Formula & Symmetry & Case & Theory & Remark & Result \\
\hline
Co2PdPtNi2 & P3m1 & 2 + 2 superlattice & PET-OMat-S (machine-learned potential) & - & heat of formation 0.03 eV/atom \\
Zn4SeSTe2 & P3m1 & 1 + 1 superlattice & WC & doubtful: the gap is so narrow that the bands may be inverted & conduction-band effective mass 0.08 m0 \\
LaScAl2O6 & P4/mmm, No. 123 & 1 + 1 superlattice & SevenNet-l3i5 (machine-learned potential) & - & heat of formation -3.06 eV/atom \\
Pb2HfTiN4 & Cm, No. 8 & 1 + 1 superlattice & DFT (PBEsol) & - & mean Ti–neighbor distance (4 nearest neighbors) 1.920 Å; mean Hf–neighbor distance (4 nearest neighbors) 2.048 Å \\
CdZnSeS & P-4m2, No. 115 & 4 + 4 superlattice & DFT (r2SCAN) & - & conduction-band effective mass 0.13 m0 \\
Ga2AlBP4 & Pm, No. 6 & - & RPBE & - & directionally averaged hole effective mass (harmonic mean) 0.296 m0 \\
Mg3Zn3S2Se4 & Pmn21, No. 31 & 2 + 2 superlattice & DFT (PBEsol) & doubtful & directionally averaged hole effective mass (harmonic mean) 0.401 m0 \\
WSeTe & - & sheet & vdW-DF & doubtful & VBM depth below vacuum 5.59 eV \\
Bi2SeTe2 & - & two-dimensional (2D) nanosheet, two layers, parallel, Te over Te & rev-vdW-DF2 & doubtful & VBM depth below vacuum 5.87 eV \\
MoWRe6 & P-6m2, No. 187 & 1 + 1 superlattice & DFT (PBEsol) & - & calculated density 19.54 g cm⁻³; mean nearest-neighbour distance 2.724 Å; a-axis lattice constant 2.757 Å; unit-cell edge length c 18.04 Å; mean Mo–neighbor distance (12 nearest neighbors) 2.774 Å; mean W–neighbor distance (12 nearest neighbors) 2.788 Å \\
PbSe & - & sheet, two layers, turned 180°, Pb over Pb & HSE06@PBE & doubtful & CBM depth below vacuum 5.56 eV \\
FeCoPt4Ni2 & Pmmm, No. 47 & 1 + 1 superlattice & EAM (force field) & - & Hill shear modulus 57.97 GPa; E_VRH 159.7 GPa; Hill-averaged Poisson ratio 0.378; polycrystalline longitudinal sound velocity 4.228 km/s; transverse sound velocity vt of the polycrystalline aggregate 1.874 km/s; elastic Debye temperature θD 269.6 K \\
GeSc2Se2Te2 & - & two-dimensional (2D) nanosheet, two layers, parallel, Se over Ge & optB88-vdW & doubtful & WF 5.50 eV \\
Bi2S3 & - & two-dimensional (2D) nanosheet, two layers, parallel, S over a deeper S & HSE06@PBE & - & calculated band gap 1.27 eV \\
TiPtSi & F-43m, No. 216 & - & DFT (LDA) & - & directionally averaged hole effective mass (harmonic mean) 0.753 m0 \\
TaVNbCN2 & Amm2, No. 38 & 2 + 2 superlattice & PET-MAD-S 1.6 (machine-learned potential) & - & volume per atom 10.9 Å³ per atom \\